* SiO2-covered Si(001) (model #2), Si atom (bonded to 3 O at 1.61 to 1.63 Å and 1 Si at 2.33 Å; 3.1 Å from the defect's centre; 0.6 Å into the amorphous SiO2 from the interface) at a Si dangling bond (backed by three O) (charge 0; spin moment 1 μB; 2.6 Å into the amorphous SiO2 from the interface) in a stack: r2SCAN ΔSCF on HSE06 geometries (remark: atoms' shifts narrowly missed their lab check; one small model of the interface; the mean of any spin-split line; the frozen core made Si's shifts 12% too large in test molecules; includes this model's interface dipole) core-level Si 2p binding-energy shift (relative to the mean line inside the Si without the defect) 2.56 eV
* diamond cubic Si in Fd-3m, Sn on Si's site next to interstitial H, charge -1, atom: Si with 1 H at 1.62 Å, 3 Si at 2.34 Å and 1 Sn at 2.70 Å, 1.6 Å from the defect: HSE06 ΔSCF on r2SCAN geometries (remark: such values missed their lab check; one k-point can split like atoms by about 0.3 eV; the frozen core may make Si's shifts 10 to 20% too large; it gave Si-H's shift the wrong sign) core-level Si 2p binding-energy shift (relative to the perfect crystal) -0.52 eV
* Si(001)/SiO2/HfO2 stack, Si atom (bonded to 1 H at 1.73 Å and 4 Si at 2.33 to 2.52 Å; bonded to the added H; 7.4 Å into the Si from the Si/SiO2 interface at the channel's upper face) at interstitial H (charge -1; 7.4 Å into the Si from the Si/SiO2 interface at the channel's lower face) in a stack: r2SCAN ΔSCF on HSE06 geometries (remark: atoms' shifts narrowly missed their lab check; one small model of the interface; the frozen core made Si's shifts 12% too large in test molecules) core-level Si 2p binding-energy shift (relative to the same atom without the defect) -0.44 eV
* SiO2 on 3C-SiC(001), Si atom (bonded to 2 O at 1.57 to 1.65 Å and 2 C at 1.87 Å; 0.8 Å into the 3C-SiC from the interface) in a stack: r2SCAN ΔSCF on HSE06 geometries (remark: atoms' shifts narrowly missed their lab check; one small model of the interface; the frozen core made Si's shifts 12% too large in test molecules) core-level Si 2p binding-energy shift (relative to the mean line inside the 3C-SiC) 0.97 eV